formula	space group	method	remark	electron effective mass [m_e]
Cd3Sc3As3Se2S	Cm	DFT (PBEsol)	doubtful: it relaxed to a cell whose proportions differ from the given one's by over 8%	0.20
NbVO5	P2_1/m	r2SCAN+D3(BJ)-ATM	doubtful	1.20
HgZn3STe3	R3m	HISS	-	0.13
Al3InO4Cl4	Fmm2	HSE06+D3(BJ)	-	0.45
MgHg2Cl6	C2/m	PBEsol+D3(BJ)	-	1.04
RbKCaSnO4	P2/m	r2SCAN meta-GGA	-	0.35
ZnBeSi2As4	I-4	DFT (PBEsol)	doubtful	0.30
YZnAsO	R-3m	r2SCAN+D3(BJ)	doubtful	0.37
ScGa2AlN4	P-42m	r2SCAN meta-GGA	-	0.27
SrSn2Te3	P-3m1	TM	-	0.18
K2CaHfS4	P2/m	r2SCAN+D3(BJ)-ATM	-	0.58
Ba4PIBr4	Cm	DFT (PBEsol)	-	0.51
BaCa2SiO5	P-42m	r2SCAN meta-GGA	-	0.44
Cu4In3GaO8	P-3m1	DFT (PBEsol)	-	0.48
Ga6P3As2Sb	Pmm2	r2SCAN meta-GGA	-	0.10
ZnNiO2	Pmmm	N12	-	1.13
Sr2CdSe3	Immm	TM	-	0.19
ordered Si0.75Ge0.25N	Pm	DFT-LDA	-	0.43
ordered Si1.5Ge0.5C3	Cm	r2SCAN meta-GGA	doubtful: two programs disagree under PBEsol	0.46
NaICl2	P63/mmc	r2SCAN meta-GGA	-	0.61
ScAuF4	P4/mmm	MS-PBEl	-	0.64
Li2MgZnSb2	P-4m2	BEEF-vdW	-	0.09
LuInW2O8	P-3m1	DFT (PBEsol)	doubtful	1.51
MgYInSiO6	R3	MGGAC	-	0.41
ScInY2N4	Cm	DFT (PBEsol)	-	0.37
Ca5Mg3Si4	P-43m	DFT (PBEsol)	-	0.45
CsRb2NaF4	Imm2	r2SCAN+D3(BJ)	-	0.53
NaLiSn2I6	R3	DFT (PBEsol)	-	0.52
ordered Mg0.4Zn0.6O	I-4m2	mBJ	-	0.41
RbAcS2	P6_3/mmc	DFT-LDA	-	0.63
Sr2AuN	R-3m	DFT-LDA	-	0.14
Al6P2As3Sb	P-4m2	DFT (PBEsol)	doubtful	0.35